HLE16 gives ordered Al0.5In1.5O3 [R3] a conduction-band effective mass of 0.28 m0.

LDA predicts that Tl2SBr3Cl3 [Fmm2] has a conduction-band effective mass of 0.34 m0.

r2SCAN+D3(BJ) predicts that HfRuBr6 [P-31m] (remark: doubtful) has a conduction-band effective mass of 1.58 m0.

r²SCAN gives MgAl2SnO6 [R3] a conduction-band effective mass of 0.40 m0.

LDA predicts that ordered Sn1.5GeSi0.5N4 [R3m] has a conduction-band effective mass of 0.22 m0.

r²SCAN predicts that ordered In0.4Ga0.4Al0.2As [Imm2] has a conduction-band effective mass of 0.05 m0.

LDA predicts that potassium germyl (KGeH3) [P21/m] has a conduction-band effective mass of 0.67 m0.

GGA-PBEsol predicts that SnGeS4 [P21] has a conduction-band effective mass of 0.37 m0.

rMS-RPBEl gives LiZrRhPb [F-43m] a conduction-band effective mass of 2.39 m0.

EV93 predicts that KRbMg3GeP4 [P2] has a conduction-band effective mass of 0.50 m0.

GGA-PBEsol predicts that Y3Al2InN6 [C2/m] has a conduction-band effective mass of 0.43 m0.

GGA-PBEsol predicts that NaAg3ZrS4 [P-43m] has a conduction-band effective mass of 0.31 m0.

rVV10 gives LiAsCO [Cmcm] a conduction-band effective mass of 0.88 m0.

HSE gives KMgTeI [P3m1] a conduction-band effective mass of 0.23 m0.

GGA-PBEsol gives Ag2PAsO6 [P-1] a conduction-band effective mass of 0.40 m0.

r2SCAN+D3(BJ)-ATM predicts that RbAuSeTe2 [C2/c] has a conduction-band effective mass of 0.63 m0.

LDA predicts that Ba4MgTe5 [R-3m] has a conduction-band effective mass of 0.30 m0.

optPBE-vdW gives CaTlInBrCl3 [Cm] a conduction-band effective mass of 0.62 m0.

GGA-PBEsol gives Ba2SrMgS4 [P2/m] a conduction-band effective mass of 0.44 m0.

vdW-DF3-opt2 gives NaNbO2 [R3m] a conduction-band effective mass of 0.99 m0.

GGA-PBEsol gives CsAuS3 [C2/c] (remark: doubtful) a conduction-band effective mass of 0.55 m0.

GGA-PBEsol gives ordered Sr0.5Ca0.5Se0.5Te0.5 [R3m] a conduction-band effective mass of 0.35 m0.

optB88-vdW predicts that ordered K0.5Na0.5H2N [Pm] has a conduction-band effective mass of 0.42 m0.

LDA gives B4PAs2Sb [R3m] a conduction-band effective mass of 0.31 m0.

GGA-PBEsol predicts that Mg2CdZn3O6 [P3m1] has a conduction-band effective mass of 0.24 m0.

v2-sregTM predicts that ordered CuSn0.5Si0.5O3 [Pmm2] (remark: not the ground state) has a conduction-band effective mass of 1.46 m0.

LDA gives KH4WNS4 [I-4] a conduction-band effective mass of 0.89 m0.

LMBJ gives LaIn2BiTe2S2 [P2/m] a conduction-band effective mass of 0.14 m0.

LDA predicts that InAl4Sb5 [Imm2] (remark: doubtful) has a conduction-band effective mass of 0.29 m0.

GGA-PBEsol predicts that GeGa2O4 [Ama2] (remark: doubtful) has a conduction-band effective mass of 1.02 m0.

BLYP gives RbNaCaH4 [I4mm] a conduction-band effective mass of 0.97 m0.

r2SCAN+D4 gives In3GaAlAs5 [R3m] a conduction-band effective mass of 0.04 m0.